Calculated properties

crystal & space group & case & method & remark & result & observed \\
\hline
β-tin Si & I41/amd & - & rVV10 & - & D(E) averaged from about 0.4 eV below to about 0.4 eV above EF 0.386 states/eV per atom & - \\
Zr₃CN₂ & P3̄m1, #164 & Hf replacing Zr (next to 3 C and 3 N), substitution level 1/12 & PBEsol & - & D(E) averaged from about 0.4 eV below to about 0.4 eV above EF 0.301 states/eV per atom & - \\
WMoTe4 & P-6m2 & neutral Te vacancy (next to 3 W), 24-atom cell, from the pure elements & optB88-vdW & doubtful: it includes the strain energy of another functional's geometry & formation enthalpy 2.97 eV & - \\
ordered Hf₀.₅Zr₀.₅S₂ & I4̄m2, #119 & - & PBEsol & - & computed VBM–CBM gap 0.36 eV & - \\
CaBi₂ & Cmcm, #63 & (001) surface plane, 11.3 Å thick & PBEsol & - & D(E) averaged from about 0.2 eV below to about 0.2 eV above EF 0.614 states/eV per atom & - \\
β-Y2Si2O7 & C2/m & (110) surface, 16.3 Å film & HSE06@PBE & - & E_vac − E_VBM 7.64 eV & - \\
RhCuAl₄ & I422, #97 & Au replacing Rh, substitution level 1/4 & PBEsol & - & lattice parameter a 6.046 Å; c lattice constant 4.953 Å; average distance from the dopant site to its 10 nearest neighbors 2.624 Å; relative change in volume per atom 1.400 % & - \\
magnesia (MgO) & Fm3̄m, #225 & (110) surface plane, 4.5 Å thick & r²SCAN+rVV10 & - & electron affinity 2.85 eV & MgO (Fm-3m): electron affinity = 1 eV \\